Computed values

DFT (PBE) predicts that the (11-20) surface of InGaNAs in P3m1 (7.5 Å film) has an electron affinity χ of 4.44 eV. DFT (PBE) gives the (110) surface of AgSn2 in I4/mmm (6.8 Å film) (remark: doubtful) a near-Fermi-level density of states (DOS, window half-width ≈ 0.2 eV) of 0.734 states/eV per atom. DFT (PBEsol) predicts that antifluorite Rb2Se(111) surface in Fm-3m, no. 225 (13.8 Å thick film) has a surface energy of 0.15 J m-2. RPBE predicts that the (010) surface of TaNbAsP in Pc (9.6 Å film) has an electron affinity χ of 3.83 eV. PW91 predicts that BaSr2Nb3O9 in P-3m1, no. 164 has a near-Fermi-level density of states (DOS, window half-width ≈ 0.4 eV) of 0.240 states/eV per atom. DFT (PBEsol) predicts that the neutral Sc vacancy (site 1 of 3) in Sc5In2N7 in C2/m, no. 12 (28-atom supercell, referenced to the pure elements) has an E_f of 9.43 eV. DFT (PBE) gives the (11-20) surface of Ga3As2Sb in P3m1 (8.4 Å film) a calculated direct band gap of 0.953 eV. DFT (PBEsol) gives hcp Ru(0001) surface (8.6 Å thick film) a surface energy of 3.08 J m-2.